DFT results

α-cristobalite SiO₂(101) slab bearing 4.9 single silanols (≡Si-OH) per square nanometer of surface, band of the N-H stretch of hydrogen-bonded NH2 bonded to Mo (one mode per cell) at the reacting site after the step O-MoOCl3* + NH3 → O-MoOCl2(NH2)* + HCl (earlier: MoOCl4 binds at O-H and loses Cl as HCl), cell area 1.6 nm²
functional: DFT-PBEsol
remark: not checked against measurements; the product may have lower forms
IR intensity per cell from the dynamic dipole normal to the surface: 69 km/mol

amorphous indium-zinc oxide (1:3 In:Zn), O atom (of a hydroxyl; neighbours Zn at 2.06 Å (which has 4 O), Zn at 2.07 Å (4 O), In at 2.18 Å (6 O); H at 0.979 Å; 0.98 Å from the defect) at interstitial H (charge +1; as a hydroxyl; nearest metals Zn at 2.3 Å, Zn at 2.5 Å, Zn at 2.5 Å, Zn at 2.5 Å and In at 2.6 Å)
functional: LAK on r²SCAN geometries
remark: such values missed their lab check; a learned potential made the glass
¹⁷O C_Q: -6.05 MHz
asymmetry ηQ of the quadrupole coupling tensor: 0.46

cubic GaAs, S–Be complex (S_As–Be_Ga), charge 0, C3v symmetry, local vibrational mode: the 2nd highest of 2
functional: DFT (r2SCAN)
mode kinetic energy fraction on the defect Be: 0.87
fraction of the mode's kinetic energy on an As atom 2.30 Å from the defect's Be (largest fraction among 3 such atoms): 0.03
proportion of the vibrational mode's kinetic energy carried by an As neighbour 2.30 Å away from the Be of the defect (2nd greatest share of 3 such neighbours): 0.03
mode kinetic energy fraction on As at 2.30 Å from the defect Be atom (3rd highest value among 3 such neighbors): 0.03
tilt of the defect Be atom's oscillation direction away from ⟨111⟩: 0 °

reaction Ir(Cp)* + H* → Ir* + CpH* on Ir(100)
functional: rev-vdW-DF2
remark: this method missed its lab check; only an estimate, as no saddle converged
activation barrier from reactants adsorbed at infinite separation: 2.25 eV